We ran LDA on LaNiZn (P4/nmm) (remark: doubtful: it includes the strain energy of another functional's geometry) and found that its formation energy is -0.26 eV per atom.

We ran PBEsol+DMFT on tetragonal Fe2 Sb1 (P4/nmm) and found that its long-time d-shell moment in the paramagnet (maximum over sites) is 2.366 Bohr magnetons and its largest unscreened (instantaneous) d-shell local moment is 2.633 Bohr magnetons.